First-principles data

crystal & symmetry & system & functional & bulk modulus [GPa] \\
\hline
hexagonal NbAu$_{2}$ & P6/mmm & - & r2SCAN & 196 \\
trigonal Li$_{2}$Nb$_{2}$SeTe$_{3}$ & P3m1 & pressure: 4 GPa & CHGNet 0.3.0 (machine-learned potential) & 59 \\
tetragonal Mn$_{6}$IrCo & P4/mmm & - & MACE-MPA-0 (machine-learned potential) & 120 \\
orthorhombic Mo$_{2}$RuCo$_{5}$ & Amm2 & - & MACE-MPA-0 (machine-learned potential) & 229 \\